Computed values

- Mg2CdHgSSe3 in #38: DFT (PBEsol) hole effective mass (harmonic mean over directions) 0.290 m_e, modulus of rigidity (Hill average) 15.24 GPa, polycrystalline Young's modulus (Hill) 41.57 GPa, highest zone-center phonon frequency of the computed cell 324.0 cm-1, formation energy referenced to the Amm2 phases of Cd3HgSSe3 and Mg3HgSSe3 -2.082 meV atom⁻¹, νH 0.364
- Ba2Zn3 in #71: DFT (PBEsol) volume 28 Å3/atom
- Sc3Ga in #139: DFT (PBEsol) calculated band gap Eg 0.0 eV
- stannite copper manganese tin selenide, -1% biaxial strain in the (001) plane: r2SCAN meta-GGA magnetic moment 0.6 μ_B/atom
- MgVI4 in #166, +3.6% uniaxial strain along [11-20], other dimensions held: r2SCAN+rVV10 magnetic moment 0.5 μ_B/atom
- Ca3LaAl8 in #156: r2SCAN meta-GGA volume 22 Å3/atom
- Zn4S2SeTe in #8: DFT-LDA B0 72 GPa
- BaCdOPo in #186: vdW-DF2 hole effective mass (harmonic mean over directions) 0.176 m_e, modulus of rigidity (Hill average) 15.63 GPa, polycrystalline Young's modulus (Hill) 40.94 GPa, c11 62.87 GPa, c12 32.81 GPa